theta-phase CuAl2, (112)[1-10] symmetric tilt GB, Mg on Cu site (one solute atom per 0.83 nm²) was studied in PBEsol (remark: not checked against measurements), where its minimum segregation energy over all sites, relative to a substitutional site in bulk CuAl2 (negative if bound) equals -0.94 eV.